Calculated properties

Compound	Symmetry	System	Method	Calculated band gap [eV]
SrMg<sub>2</sub>Au	Cmcm, no. 63	(1 1 0) slab, 16.4 Å thick film	HSE06	0.00
LuPtP	P-6m2, no. 187	(11-20) slab, 10.1 Å thick film	HSE12s+SOC	0.00
Hf<sub>5</sub>TiMo<sub>2</sub>N<sub>8</sub>	P2/m, no. 10	-	SOGGA	0.00
In<sub>2</sub>Ga<sub>2</sub>BAs<sub>5</sub>	Cm, no. 8	(0 1 0) slab, 7.9 Å thick film	HSE06	1.40
Ba<sub>3</sub>Mg<sub>2</sub>	P4/mmm, no. 123	(1 0 1) slab, 8.4 Å thick film	PBEsol	0.00
double perovskite La<sub>2</sub>NiPtO<sub>6</sub>	-	(0 1 0) slab, 8.5 Å thick film	r2SCAN+rVV10	0.00
Ti<sub>4</sub>Pd	I4/mmm, no. 139	(1 0 1) slab, 9.1 Å thick film	r2SCAN+SOC	0.00
SrCu	-	(11-20) film, thickness ≈ 8 Å, Ag substituted for the outermost Cu	HSE06	0.00
BaSrGa<sub>4</sub>Te<sub>8</sub>	C222, no. 21	-	r²SCAN	0.82
In6GaSn2	C2/m	(100) surface, 6.2 Å film	PBEsol	0.00
KHSe<sub>3</sub>	P-1, no. 2	(0 0 1) slab, 6.3 Å thick film	HSEsol	2.28
Cs2LiAlH6	Fm-3m	-	MGGAC	3.39